DFT results

Calculations on BaSr2Ag6 (P6/mmm) with DFT-r2SCAN yield a density of states N(E) averaged over approximately EF ± 0.4 eV of 0.389 states/eV per atom.
Calculations on a (001)-oriented film of Mg2Pd4Sn3 (~9 Å slab cut parallel to {0001} of the hexagonal parent structure, with Ga occupying the outermost Sn sites) with DFT-PBEsol yield a nearest-neighbor distance averaged over all atoms of 2.614 Å, a thickness d from the bottommost to the topmost atom of 6.684 Å and a substituent–host NN distance in the slab of 2.547 Å.
With MS-PBEl, we obtain for CaMgSb(100) surface (I4/mmm) (t_film = 4.4 Å) a conduction band minimum below the vacuum level of 3.0 eV.
Calculations on a neutral Fe vacancy in Nb2Fe (I4/mmm) (27-atom cell) with DFT-PBEsol yield a density of states N(E) averaged over approximately EF ± 0.4 eV of 0.985 states/eV per atom, an electron spin polarization in an energy window around EF of 19.07 %, a total spin moment ms of the cell of 4.433 Bohr magnetons and a largest on-site spin moment of 1.202 Bohr magnetons.
With DFT-HSE06, we obtain for a neutral S monovacancy (site 4 of 6) in a sheet of TiSnS3Se (36-atom simulation cell) a thickness d from the bottommost to the topmost atom of 3.153 Å, a mean outward NN displacement Δr around the defect of 0.389 Å and a greatest distance moved by any host atom of 0.553 Å.
With HISS+SOC, we obtain for BaMgBiF(100) surface (P4/nmm) (t_film = 9.3 Å) a conduction band minimum below the vacuum level of 2.2 eV.
Calculations on Mg2Cd2Se3Te (R3m) with BEEF-vdW yield a CBM effective mass of 0.13 m₀.
Calculations on a nanosheet of SrH2S2 (P-3m1) (thickness of 4 layers) with HSEsol yield a calculated band gap of 4.7 eV.